First-principles data

CuGeTe in Pmn21 / GGA-PBEsol / bulk modulus: 76 GPa
orthorhombic ZrGeO4 (zirconium germanate) in Cmmm, #65 / DFT-LDA / bulk modulus: 234 GPa [experiment: ZrGeO4 (I41/a): bulk modulus = 238 GPa]